Rb2NaRuF6 in Fm-3m, (110) surface, 6.0 Å film by GGA-PBEsol => calculated band gap 0.17 eV
Sr₂PdAg₃Sb₄ in P4̄m2, Ni(Ag) defect (5-fold site), 16.7% Ni by r2SCAN+SOC => mean density of states in a window of roughly ±0.4 eV centred on EF 0.369 states/eV per atom
Rb₂PdBr₃I in Amm2 by HSE => compression modulus 9 GPa
Sr₂Ag₂In in C2/c, (100) facet, 5.1 Å film by GGA-PBEsol => work function φ 2.49 eV
BaPt₄In in F4̄3m, Va(Pt) (q = 0) defect, 24-atom cell, from the pure elements by GGA-PBEsol => E_form 1.60 eV
MgPbSSe in P2/m by r²SCAN => hole effective mass (harmonic mean over directions) 0.312 m₀, GH 33.76 GPa, Hill Young's modulus EH 85.90 GPa, Poisson's ratio (Voigt–Reuss–Hill average) 0.272, polycrystalline longitudinal sound velocity 4.220 km s⁻¹, transverse wave speed cT in a polycrystalline solid 2.361 km s⁻¹
ScPdCuNi3 in R3m by HSE (remark: doubtful: it includes the strain energy of another functional's geometry) => ΔH_mix relative to ScPdNi₄ (F4̄3m) and ScPdCu₄ (F4̄3m) -2.359 meV per atom
ZnSiO₃ in R3c by HSE => electron effective mass 0.34 m₀
Hf3PtAl3Ge2 in P-62m, (10-10) surface, 17.6 Å film by HSE => calculated band gap 0.00 eV
Ba₅InSi₂ in Fmmm, Cd(In) defect, 1 in 4 by r2SCAN+SOC => energy of substitution 0.69 eV
Ca₄MgS₅ in Immm, Va(Ca) (q = 0) defect (site 2 of 2), 30-atom cell by mBEEF (remark: doubtful: the moment doesn't fit the electron count, so bands are partly filled on this k-mesh) => net μ_spin per cell 1.231 μB, maximum atom-resolved spin moment 0.173 μB
MAX-phase Nb₂GaC, (112̄0) facet, 7.8 Å film by GGA-PBEsol => work function φ 3.62 eV
AlB2-type ScB₂ in P6/mmm, Sr(Sc) defect, 1 in 8 by LDA (remark: doubtful: it includes the strain energy of another functional's geometry) => energy of substitution 4.83 eV
Hf₂CoAu in P2₁/m by MS-PBEl => mean density of states in a window of roughly ±0.2 eV centred on EF 0.567 states/eV per atom
ordered CsNa₀.₅Li₁.₅As in Pm, Hg(Na) defect, 1 in 4 by LDA (remark: doubtful) => calculated largest gap near EF 0.212 eV
VCo2Ni in R-3m, (0001) surface, 12.0 Å film by GGA-PBEsol (remark: doubtful) => average nearest-neighbor distance 2.392 Å, slab thickness between the outermost nuclei 9.961 Å, shortest nearest-neighbor distance 2.354 Å